DFT results

Q: What does RPBE give for fcc Ag (perfect crystal) (stretched perpendicular to the (111) plane at 0 K, zero lateral and shear strain, smallest unit cell, which cannot slip, positive values tensile)?
A: The σ_n at ε = 18% is 9.3 GPa, the σ_n at ε = 19.5% is 9.3 GPa, the σ_n at ε = 20.25% is 9.2 GPa, the σ_n at ε = 21% is 9.2 GPa, the σ_n at ε = 24% is 8.8 GPa and the σ_n at ε = 27% is 8.0 GPa.

Task: estimate the r2SCAN result for fcc Cu (perfect crystal) (stretched perpendicular to the (55-1) plane at 0 K, zero lateral and shear strain, smallest unit cell, which cannot slip, positive values tensile).
Answer: σ_n at ε = 30% 21.9 GPa, σ_n at ε = 33% 21.9 GPa and σ_n at ε = 36% 21.8 GPa

Q: What does PBEsol give for bismuth substituted into the Σ9 (221)[1-10] symmetric tilt grain boundary of fcc aluminum (boundary area 0.48 nm² per bismuth atom, laterally clamped tension normal to the boundary at 0 K, bicrystal with 80 sites, least width 5.6 Å, boundary spacing 14 Å, clean bicrystal length as gauge length, tension counted positive) (remark: not fully relaxed; a rearranged structure's, as it has already given way in part)?
A: The σ_n at ε = 18% is 6.2 GPa and the σ_n at ε = 21% is 5.2 GPa.

Task: estimate the RPBE result for a perfect crystal of L12 Al3Sc (pulled normal to (111) at 0 K with the lateral lattice held and no shear, in its smallest cell, which allows no slip, tension positive).
Answer: σ_n at ε = 30% 13.1 GPa

Q: What does RPBE give for Ni substituting for W at the Σ9 (114)[1-10] symmetric tilt grain boundary in bcc W (boundary area 0.21 nm² per nickel atom, laterally clamped tension normal to the boundary at 0 K, bicrystal with 34 sites, least width 4.5 Å, boundary spacing 13 Å, clean bicrystal length as gauge length, tension counted positive) (remark: not fully relaxed)?
A: The σ_n at ε = 18% is 14.5 GPa.

Task: estimate the RPBE result for a perfect crystal of hcp Ru (stretched perpendicular to the (30-31) plane at 0 K, zero lateral and shear strain, smallest unit cell, which cannot slip, positive values tensile).
Answer: σ_n at ε = 0% 0.0 GPa, σ_n at ε = 3% 14.3 GPa, σ_n at ε = 6% 25.1 GPa, σ_n at ε = 9% 32.9 GPa, σ_n at ε = 12% 38.2 GPa and σ_n at ε = 15% 41.6 GPa

Q: What does PBEsol give for interstitial N at the Σ5 (310)[001] symmetric tilt grain boundary in bcc Mo (boundary area 0.31 nm² per nitrogen atom, laterally clamped tension normal to the boundary at 0 K, bicrystal with 52 sites, least width 5.2 Å, boundary spacing 13 Å, clean bicrystal length as gauge length, tension counted positive) (remark: a rearranged structure's, as it has already given way in part)?
A: The σ_n at ε = 9% is 22.6 GPa, the σ_n at ε = 12% is 28.6 GPa, the σ_n at ε = 12.75% is 29.4 GPa and the σ_n at ε = 13.5% is 24.1 GPa.